{"formula": "BaCaMg2Zn2", "sg": "Amm2", "xc": "SCAN", "average DOS within approximately ±0.4 eV of the Fermi level [states/eV per atom]": 0.610}
{"formula": "HfWC₂", "sg": "P-6m2, No. 187", "xc": "PBE", "average DOS within approximately ±0.4 eV of the Fermi level [states/eV per atom]": 0.553}
{"formula": "Ni₂In₃", "sg": "P-3m1, No. 164", "case": "Sn(In) center (6-fold site), 1 out of 18", "xc": "PBE", "average DOS within approximately ±0.4 eV of the Fermi level [states/eV per atom]": 0.350}
{"formula": "V2W5N7", "sg": "Amm2", "case": "C substituting for N (site 7 of 7), 14.3% C", "xc": "PBE", "average DOS within approximately ±0.4 eV of the Fermi level [states/eV per atom]": 0.447}
{"formula": "HfZrCN", "sg": "P3m1, No. 156", "xc": "r2SCAN", "average DOS within approximately ±0.4 eV of the Fermi level [states/eV per atom]": 0.284}
{"formula": "NbSnS₂Se₂", "sg": "P2/m, No. 10", "case": "P(S) center, 1 out of 8", "xc": "PBE", "average DOS within approximately ±0.4 eV of the Fermi level [states/eV per atom]": 0.353}
{"formula": "Ta₂WNbMo₂C₃N₃", "sg": "Cm, No. 8", "xc": "rev-vdW-DF2", "average DOS within approximately ±0.4 eV of the Fermi level [states/eV per atom]": 0.275, "mixing enthalpy with respect to P31m Ta₂WNb₃C₃N₃ and P31m Ta₂WMo₃C₃N₃ [meV atom⁻¹]": -17.24}
{"formula": "Zr3NbC4", "sg": "R-3m", "case": "Hf substituting for Zr (site 2 of 2), 1 in 12", "xc": "PBEsol", "average DOS within approximately ±0.4 eV of the Fermi level [states/eV per atom]": 0.248}
{"formula": "PdPb₂", "sg": "I4/mcm, No. 140", "xc": "PBE", "average DOS within approximately ±0.4 eV of the Fermi level [states/eV per atom]": 0.490}
{"formula": "TaW₃Se₈", "sg": "Pmm2, No. 25", "xc": "PBEsol", "average DOS within approximately ±0.4 eV of the Fermi level [states/eV per atom]": 0.260}
{"formula": "TaWS2Se2", "sg": "P3m1", "case": "Cl substituting for S (next to 3 Ta), 1 in 8", "xc": "LDA", "average DOS within approximately ±0.4 eV of the Fermi level [states/eV per atom]": 0.257}
{"formula": "Ta₂TiCN₂", "sg": "Pm, No. 6", "case": "B(C) center, x_B = 25%", "xc": "PBEsol", "average DOS within approximately ±0.4 eV of the Fermi level [states/eV per atom]": 0.407}
{"formula": "WNbGeSi₃", "sg": "Pm, No. 6", "xc": "PBE", "average DOS within approximately ±0.4 eV of the Fermi level [states/eV per atom]": 0.258}
{"formula": "InAl5As6", "sg": "P-3m1", "case": "Si substituting for As (site 2 of 3), 1 in 18", "xc": "PBEsol", "average DOS within approximately ±0.4 eV of the Fermi level [states/eV per atom]": 0.330}
{"formula": "NbTi₃Si₄", "sg": "Pmmm, No. 47", "case": "neutral V(Si) center (site 2 of 2), -1.2% biaxial strain in the (001) plane of the ordered structure, 32-atom supercell", "xc": "PBEsol", "average DOS within approximately ±0.4 eV of the Fermi level [states/eV per atom]": 0.637}
{"formula": "Ge₅Sn₇", "sg": "Cm, No. 8", "case": "As(Sn) center (site 2 of 7), x_As = 7.14%", "xc": "PBEsol", "average DOS within approximately ±0.4 eV of the Fermi level [states/eV per atom]": 0.231}